First-principles data

crystal & space group & functional & result \\
\hline
AsKSe$_3$Th$_2$ & Cc & DFT (r2SCAN) & density ρ 7.28 g/cm³; energy relative to competing phases 104 meV atom⁻¹; cohesive energy per atom 5.05 eV/atom \\
ilmenite silver antimonate & - & optB86b-vdW & magnetization M 0.00 μB per atom \\
BiLuO$_2$Se & P2$_1$/m & HSE06+D3 & average volume per atom 18.0 Å3/atom \\
F$_2$HNaNi & P4/mmm & r²SCAN+rVV10 & calculated lowest direct bandgap 2.54 eV \\